Simulation summary

According to GFN1-xTB (tight binding), WMo3S6Se2 (Pm) (+1% strain along [010], no Poisson relaxation) (remark: doubtful: it relaxed to a cell whose proportions differ from the given one's by over 8%) has an average electron effective mass of 0.88 m0.